Computed values

At the CCSD(T)//ωB97X-D3(BJ) level, the gas-phase dissociative ionization e⁻ + SnCl4(NH3) → SnCl4 + NH3⁺ + 2 e⁻ (remark: not checked against measurements) shows an E<sub>th</sub> (thermochemical, 0 K) of 10.73 eV. According to r2SCAN-D4//ωB97X-D3(BJ), the gas-phase dissociative electron attachment e⁻ + PH2(hmds) → PH(hmds) + H⁻ (hmds: bis(trimethylsilyl)amido) (remark: not checked against measurements) has an E<sub>th</sub> (thermochemical, 0 K) of 2.33 eV. According to r2SCAN-D4//ωB97X-D3(BJ), the gas-phase dissociative ionization e⁻ + Cr(CO)5(CNMe) → Cr(CO)5 + CNMe⁺ + 2 e⁻ (CNMe: methyl isocyanide) has an E<sub>th</sub> (thermochemical, 0 K) of 13.14 eV. At the ωB97M-V//ωB97X-D3(BJ) level, the gas-phase dissociative electron attachment e⁻ + CoCp(C2Me2)(CO) → Co(C2Me2)(CO)⁻ + Cp (C2Me2: 2-butyne) (remark: not checked against measurements; the double hybrid and the other functionals disagree; a ground state's spin is unsure) shows an E<sub>th</sub> (thermochemical, 0 K) of 2.32 eV. At the CCSD(T)//ωB97X-D3(BJ) level, the gas-phase dissociative electron attachment e⁻ + MoOCl(NEtMe) → MoO(NEtMe)⁻ + Cl (remark: not checked against measurements; some of this molecule's thresholds have a large triples correction; a ground state's spin is unsure) shows an E<sub>th</sub> (thermochemical, 0 K) of 3.57 eV. According to ωB97M-V//ωB97X-D3(BJ), the gas-phase ion-pair formation e⁻ + TeCl(NiPr2) → TeCl⁻ + NiPr2⁺ (rearranged) + e⁻ (remark: not checked against measurements) has an E<sub>th</sub> (thermochemical, 0 K) of 4.25 eV. According to PBE0-D3(BJ)//ωB97X-D3(BJ), the gas-phase ion-pair formation e⁻ + Hf(OMe)4(PMe3) → Hf(OMe)4⁻ + PMe3⁺ + e⁻ (remark: not checked against measurements) has an E<sub>th</sub> (thermochemical, 0 K) of 8.81 eV. According to B2GP-PLYP-D3(BJ)//ωB97X-D3(BJ), the gas-phase ion-pair formation e⁻ + Co(vtms)(CO)(NO) → Co(vtms)(CO)⁺ + NO⁻ + e⁻ (vtms: vinyltrimethylsilane) (remark: not checked against measurements) has an E<sub>th</sub> (thermochemical, 0 K) of 7.52 eV. At the PBE0-D3(BJ)//ωB97X-D3(BJ) level, the gas-phase ion-pair formation e⁻ + MoCl(NCMe)2 → MoCl(NCMe)⁻ (rearranged) + MeCN⁺ + e⁻ (NCMe: acetonitrile) (remark: not checked against measurements) shows an E<sub>th</sub> (thermochemical, 0 K) of 12.24 eV. According to ωB97M-V//ωB97X-D3(BJ), the gas-phase ion-pair formation e⁻ + Si(GeH3)(NMe2)3 → Si(NMe2)3⁺ + GeH3⁻ + e⁻ (remark: not checked against measurements) has an E<sub>th</sub> (thermochemical, 0 K) of 6.40 eV. According to ωB97M-V//ωB97X-D3(BJ), the gas-phase dissociative electron attachment e⁻ + YCp2(SiH3) → YCp2 + SiH3⁻ (remark: not checked against measurements) has an E<sub>th</sub> (thermochemical, 0 K) of 1.47 eV. At the r2SCAN-D4//ωB97X-D3(BJ) level, the gas-phase dissociative ionization e⁻ + CrO2(OH)(OtBu) → CrO(OH)(OtBu)⁺ + O + 2 e⁻ (remark: not checked against measurements; the double hybrid and the other functionals disagree) shows an E<sub>th</sub> (thermochemical, 0 K) of 13.21 eV. According to CCSD(T)//ωB97X-D3(BJ), the gas-phase dissociative ionization e⁻ + AlMe2(CH2SiMe3) → AlMe(CH2SiMe3)⁺ (rearranged) + CH3 + 2 e⁻ (remark: not checked against measurements) has an E<sub>th</sub> (thermochemical, 0 K) of 9.27 eV. According to CCSD(T)//ωB97X-D3(BJ), the gas-phase dissociative electron attachment e⁻ + IrCp(PH3) → Ir(PH3) + Cp⁻ (remark: not checked against measurements) has an E<sub>th</sub> (thermochemical, 0 K) of 1.45 eV. At the B2GP-PLYP-D3(BJ)//ωB97X-D3(BJ) level, the gas-phase dissociative electron attachment e⁻ + Pt(CO)3(SMe2) → Pt(CO)2(SMe2)⁻ + CO (remark: not checked against measurements) shows an E<sub>th</sub> (thermochemical, 0 K) of 0.29 eV. At the PBE0-D3(BJ)//ωB97X-D3(BJ) level, the gas-phase dissociative electron attachment e⁻ + RuH(hfac)(CO)2 → Ru(hfac)(CO)2 + H⁻ (hfac: hexafluoroacetylacetonato) (remark: not checked against measurements) shows an E<sub>th</sub> (thermochemical, 0 K) of 2.14 eV. At the r2SCAN-D4//ωB97X-D3(BJ) level, the gas-phase dissociative electron attachment e⁻ + Hf(SiH3)(NMe2)3 → Hf(NMe2)3⁻ + SiH3 (remark: not checked against measurements) shows an E<sub>th</sub> (thermochemical, 0 K) of 2.86 eV. According to PBE0-D3(BJ)//ωB97X-D3(BJ), the gas-phase dissociative ionization e⁻ + Cr(C2Me2)(CO)4 → Cr(C2Me2)(CO)3⁺ + CO + 2 e⁻ (C2Me2: 2-butyne) (remark: not checked against measurements; a ground state's spin is unsure) has an E<sub>th</sub> (thermochemical, 0 K) of 8.58 eV. At the PBE0-D3(BJ)//ωB97X-D3(BJ) level, the gas-phase dissociative electron attachment e⁻ + La(SiMe3)Cl2 → LaCl2⁻ + SiMe3 (remark: not checked against measurements) shows an E<sub>th</sub> (thermochemical, 0 K) of 1.14 eV. According to CCSD(T)//ωB97X-D3(BJ), the gas-phase dissociative electron attachment e⁻ + GeCl3(NMe2) → GeCl3 + NMe2⁻ (remark: not checked against measurements) has an E<sub>th</sub> (thermochemical, 0 K) of 2.74 eV. According to ωB97M-V//ωB97X-D3(BJ), the gas-phase dissociative ionization e⁻ + Co(tBu-dad)2 → Co(tBu-dad)⁺ + tBu-dad + 2 e⁻ (tBu-dad: 1,4-di-tert-butyl-1,4-diazabutadiene) (remark: not checked against measurements; spin-contaminated) has an E<sub>th</sub> (thermochemical, 0 K) of 8.62 eV. According to ωB97M-V//ωB97X-D3(BJ), the gas-phase dissociative ionization e⁻ + W(CO)5(NMe3) → W(CO)5 + NMe3⁺ + 2 e⁻ (remark: not checked against measurements) has an E<sub>th</sub> (thermochemical, 0 K) of 9.27 eV. According to PBE0-D3(BJ)//ωB97X-D3(BJ), the gas-phase ion-pair formation e⁻ + Y(NH2)(NEtMe)2 → Y(NEtMe)2⁺ (rearranged) + NH2⁻ + e⁻ (remark: not checked against measurements) has an E<sub>th</sub> (thermochemical, 0 K) of 8.31 eV. At the PBE0-D3(BJ)//ωB97X-D3(BJ) level, the process e⁻ + Fe(OAc)<sub>3</sub> → Fe(OAc)<sub>2</sub> + OAc⁻ (dissociative attachment, gas phase) (remark: not checked against measurements) shows an E<sub>th</sub> (thermochemical, 0 K) of -0.25 eV.